Computed values

Q: What does TPSS give for a two-dimensional (2D) nanosheet of BN (space group Fmm2) (number of layers: 2)?
A: The electron affinity is 1.46 eV.
Measurements on BN (cubic, F-43m) find an electron affinity of -0.3 eV.

Q: What does DFT (PBEsol) give for the (110) face of Cs₂GeF₆ (space group Fm-3m) (film thickness 9.7 Å)?
A: The electron affinity is 2.15 eV.